Calculated properties

rev-vdW-DF2 run on adsorbed O atom on O-precovered Rh(211), precoverage 5.6 × 10¹⁴ cm⁻², supercell area of 1.78 nm² (remark: the layer rearranges into a higher form than its reference, and a lower one may exist) finished: shortest O–Rh bond length between adsorbate and surface = 1.93 Å